Simulation summary

Formula, Symmetry, Method, Remark, ΔE_mix vs. I4̄2m Mg₂CdHgSe₄ and I4̄2m Zn₂CdHgSe₄ [meV atom⁻¹]
tetragonal CdHgMgSe₄Zn, I4̄, DFT-HSE06, doubtful: it includes the strain energy of another functional's geometry, 0.430